We ran HSE06+D3(BJ) on triclinic C9H5N in No. 2 (external pressure of 0.5 GPa) (remark: doubtful: the cell isn't fully relaxed) and found that its electron effective mass is 1.90 m_e. When C6H3F3 in C2/c is calculated with HSE12, the electron effective mass is 2.79 m_e. We ran r2SCAN on monoclinic Cd3MgZn2Se5Te in No. 8 (applied [100]–[010] shear of +1.5%) and found that its electron effective mass is 0.12 m_e. We ran rVV10 on COTe in R3m (+2% uniaxial strain along [11-20], other dimensions held) (remark: doubtful) and found that its electron effective mass is 0.96 m_e. We ran PBEsol on Li2Si3O7 in Pbcm (+1.6% uniaxial strain along [100], other dimensions held) and found that its electron effective mass is 0.55 m_e. When rhombohedral SrPbLa2CoTe2O12 in No. 146 (same cell size and shape as BaSrLa2CoTe2O12) is calculated with HSE06, the electron effective mass is 0.71 m_e. We ran optB88-vdW on tetragonal KF5 in No. 141 and found that its electron effective mass is 0.39 m_e. We ran vdW-DF on YLa3O6 in R-3 and found that its electron effective mass is 0.64 m_e. We ran HSE06 on tetragonal Rb2ZnSnTe4 in No. 121 and found that its electron effective mass is 0.36 m_e. We ran PBEsol on hexagonal Rb2NaP in No. 194 and found that its electron effective mass is 0.12 m_e. We ran HSE06 on CuPN2 in I-42d (+1.6% biaxial strain in the (100) plane) and found that its electron effective mass is 0.38 m_e. When tetragonal AgPbSeF in No. 129 is calculated with r²SCAN+rVV10, the electron effective mass is 0.71 m_e.